Calculated properties

Compound; Case; Theory; Remark; IAO-derived net atomic charge q(Si) in the ground state [e]
SiO2 on 4H-SiC(0001) and (000-1); "Si atom (bonded to 4 C at 1.79 to 1.90 Å; bonded to the added C; 5.8 Å into the 4H-SiC from the interface at the Si face (0001) of 4H-SiC) at interstitial C (charge 0; spin moment 2 μB; 6.8 Å into the 4H-SiC from the interface at the Si face (0001) of 4H-SiC) in a stack"; hybrid DFT (HSE06); one small model of the interface; 1.10
SiO2 film on the Si(001) substrate; "Si atom (bonded to 1 H at 1.49 Å and 3 Si at 2.31 to 2.53 Å; 3.9 Å from the defect's centre; 0.9 Å into the Si from the interface) at a regular Si-Si bond with added H (charge -1; 0.3 Å into the amorphous SiO2 from the interface) in a stack"; hybrid DFT (HSE06); "one small model of the interface; the passivant doesn't stay bonded at the defect"; -0.01
HfSiO4 film on the Si(001) substrate; "Si atom (bonded to 1 O at 1.60 Å and 2 Si at 2.27 Å; 0.0 Å from the defect's centre; 1.1 Å into the Si from the interface) at a Si dangling bond (backed by two Si and one O) (charge +1; 1.1 Å into the Si from the interface) in a stack"; hybrid DFT (HSE06); one small model of the interface; 0.82
HfO2/SiO2 on Si0.75Ge0.25(001) strained to Si; "Si atom (bonded to 2 O at 1.64 to 1.67 Å and 2 Si at 2.34 to 2.39 Å; bonded to the added O; 0.4 Å into the Si0.75Ge0.25 from the Si0.75Ge0.25/SiO2 interface at the channel's upper face) at an O vacancy with added H and OH (charge 0; 0.2 Å into the amorphous SiO2 from the Si0.75Ge0.25/SiO2 interface at the channel's upper face) in a stack"; hybrid DFT (HSE06); "one small model of the interface; the alloy is an ordered stand-in"; 1.05
Al0.25Ga0.75N capped with Si3N4 on its polar surfaces; "Si atom (bonded to 4 N at 1.66 to 1.86 Å; 3.1 Å from the defect's centre; 3.2 Å into the amorphous Si3N4 from the interface at the metal face (0001) of Al0.25Ga0.75N) at an N vacancy (charge +3; 5.3 Å into the amorphous Si3N4 from the interface at the N face (000-1) of Al0.25Ga0.75N) in a stack"; hybrid DFT (HSE06); "one small model of the interface; includes a wider rearrangement of the stack; atoms move off their sites"; 1.50
Si3N4 on Si(001); "Si atom (bonded to 4 Si at 2.35 to 2.42 Å; 2.3 Å from the defect's centre; 7.8 Å into the Si from the other interface) at a Si vacancy (charge -1; spin moment 1 μB; 9.3 Å into the Si from the interface) in a stack"; hybrid DFT (HSE06); one small model of the interface; -0.01
Al2O3 film on the Si(001) substrate; "Si atom (bonded to 1 H at 1.59 Å and 3 Si at 2.33 to 2.34 Å; bonded to the added H; 8.4 Å into the Si from the other interface) at interstitial H (charge +1; 7.8 Å into the Si from the interface) in a stack"; hybrid DFT (HSE06); one small model of the interface; 0.23
non-crystalline Hf0.5Zr0.5O2 layer over a non-crystalline SiO2 underlayer; "Si atom (bonded to 4 O at 1.59 to 1.71 Å; 2.1 Å from the defect's centre; 1.7 Å into the amorphous SiO2 from the interface) at an O vacancy (charge +2; 0.3 Å into the amorphous Hf0.5Zr0.5O2 from the interface) in a stack"; hybrid DFT (HSE06); "one small model of the interface; includes a wider rearrangement of the stack; atoms move off their sites"; 1.80